Computed values

rev-vdW-DF2 gives gaseous Cr(C14H16)(CO)3 (C14H16 has SMILES C=C(C)CC1=C(C)Cc2ccccc21) (from the crystal with space group P21/c, 4 formula units per primitive cell) a molecular dipole moment of 6.32 D and a Cr-C bond length (avg.) of 2.090 Å.

DFT (r2SCAN) predicts that an In atom (bonded to 5 O; 2.86 Å from the defect) at an O vacancy (charge +2; the missing O was bonded to 2 In and 1 Ga; nearest metals Ga at 2.3 Å, In at 2.5 Å, Zn at 2.6 Å, In at 2.9 Å and Zn at 3.2 Å) in a-InGaZnO4 model prepared by cooling at 3 K/ps (remark: such values missed their lab check, which had only other elements; a learned potential made the glass; includes a lasting rearrangement of the glass; the sign means little, as η is near 1) has a ¹¹⁵In C_Q of -106 MHz and a η_Q of 0.99.